DFT results

When the etch step (*Si)2(*SiH)SiH + H2O(g) + H2O(g) → (*Si)2SiH(OH) + *SiH2 + H2O(g) (H2O breaking the Si-Si dimer bond, with a second H2O as the proton's relay) on Si(100) 2×1 with both atoms of every dimer bearing one H (1.18 nm² cell) is calculated with transition-state theory on ωB97M-V//r2SCAN+rVV10 with a CCSD(T) cluster correction (remark: r2SCAN+rVV10 missed its lab check on barriers), the log10 of the rate constant (s⁻¹) from the adsorbed state at 25 °C is -12.5, the log10 of the rate constant (s⁻¹) from the adsorbed state at 250 °C is -2.9 and the log10 of the rate constant (s⁻¹) from the adsorbed state at 600 °C is 2.0.